DFT results

When MnPdSO₆ (space group P3̄1c, #163) is calculated with PBEsol+DMFT at 600 K with no U on the anions, paramagnetic, at long wavelengths, the static electronic refractive index (DFT+DMFT) is 2.80.
When MgMnSiO₄ (space group Pnma, #62) is calculated with PBEsol+DMFT at 600 K with no U on the anions, paramagnetic, at long wavelengths, the static electronic refractive index (DFT+DMFT) is 1.75.